First-principles data

compound	space group	system	theory	¹⁴N isotropic hyperfine coupling constant [MHz]	axial part b of the ¹⁴N hyperfine interaction (A∥ = a_iso + 2b) [MHz]	¹⁴N NQCC [MHz]	∫(ρ↑ − ρ↓) dV over the atom's Voronoi cell [electrons]
wurtzite aluminum nitride	#186	sulfur-hafnium pair (S_{N}–Hf_{Al}), charge +1, spin 1/2, about Cs symmetry, nucleus: N with 3 Al at 1.86 to 1.88 Å and 1 Hf at 2.11 Å, 2.11 Å from the atom with the most spin	DD-PBE0 on HSE06 geometries	-1.15	2.15	-0.69	0.053